Simulation summary

Within PBE+D3(BJ), Ta2W2Se7Te (P3m1, #156) is found to have a ρ of 9.248 g/cm³, a mean NN distance of 2.582 Å, an a of 3.379 Å, a lattice parameter c of 25.60 Å and a ⟨d_NN⟩ (Ta site, 6-fold coordination) of 2.586 Å.

Within GGA-PBEsol, In2SbAl2As5 (R3m, #160) is found to have a ρ of 4.807 g/cm³, a mean NN distance of 2.562 Å, an a of 4.140 Å, a lattice parameter c of 54.45 Å and a ⟨d_NN⟩ (Sb site, 4-fold coordination) of 2.818 Å.